First-principles data

With r2SCAN+rVV10, we obtain for C<sub>5</sub>H<sub>14</sub>AsNO<sub>4</sub> (P2<sub>1</sub>, monoclinic) a ΔE(VB1–VB2) of 0.00 eV.
Calculations on Ac2 Pr1 Rb3 Se6 (C2/m, monoclinic) with r2SCAN+rVV10 yield an electron effective mass m* of 0.58 m0.
Calculations on Br4 Ce1 Cl2 K2 (C2/m, monoclinic) with r2SCAN+rVV10 yield a Cl quadrupolar coupling constant C<sub>Q</sub> (absolute value) of 4.16 MHz and a highest ν<sub>NQR</sub>(Cl) of 2.16 MHz.
With r2SCAN meta-GGA, we obtain for Cu3 Se8 V4 (Cm, monoclinic) a heat of formation of -0.72 eV/atom.